DFT results

Q: What does ωB97X-D3(BJ) give for gaseous PO(OH)2⁻ (singlet, anion of: dihydroxooxophosphorus)?
A: The shortest P–O bond length (central atom to ligand) is 1.525 Å, the longest centre–ligand distance r_max(P–O) is 1.702 Å, the smallest oxygen–phosphorus–oxygen angle is 99 degrees and the maximum bond angle θ(O-P-O) is 103 degrees.